Computed values

Formula  Space group  Method  Formation energy [eV/atom]  measured
cubic praseodymium hexaboride  Pm-3m  DFT-HSE06  -0.52  -
wurtzite BeO  P63mc  r2SCAN0  -3.04  formation enthalpy -598.73 kJ/mol (α, 298 K)
pyrope (Al$_{2}$Mg$_{3}$Si$_{3}$O$_{12}$)  -  optB86b-vdW  -3.03  formation enthalpy -6286.5 kJ/mol (pyrope, 298 K)
orthorhombic germanium selenide  -  AM05  -0.21  formation enthalpy -50.3 kJ/mol (298.15 K, fluorine combustion calorimetry)